{"formula": "Ge6TeSe5(010) slab", "sg": "No. 8", "case": "17.8 Å film", "xc": "LAK", "E_vac − E_VBM [eV]": 4.91}
{"formula": "CuIr4", "sg": "No. 87", "case": "substitutional silver impurity at the iridium site, 3.12% Ag", "xc": "HSE", "remark": "doubtful: the k-mesh, or the interpolation on it, may be too coarse", "density of states N(E) averaged over approximately E_F ± 0.4 eV [states/eV per atom]": 0.611}
{"formula": "Nb4AsP3", "sg": "No. 8", "xc": "r²SCAN", "lattice constant a [Å]": 15.32, "b [Å]": 3.377, "c lattice constant [Å]": 12.02}
{"formula": "CuMgP(11-20) slab", "sg": "No. 186", "case": "11.8 Å film", "xc": "AM05", "E_vac − E_VBM [eV]": 3.60}
{"formula": "CoRh4", "sg": "No. 87", "xc": "HISS", "net spin moment [μB per atom]": 1.13}
{"formula": "FeNiGa6", "sg": "Pmn21", "xc": "MACE-MPA-0 (machine-learned potential)", "ΔE_f [eV per atom]": -0.23}
{"formula": "Ni2CoTa(100) slab", "sg": "No. 119", "case": "9.1 Å film", "xc": "r²SCAN", "nearest-neighbor distance averaged over all atoms [Å]": 2.490, "height difference between the highest and lowest nuclei in the film [Å]": 7.185, "closest atom–atom distance [Å]": 2.428}
{"formula": "FePSe(001) slab", "sg": "No. 14", "case": "10.6 Å film", "xc": "r²SCAN+rVV10", "electron affinity χ [eV]": 5.10}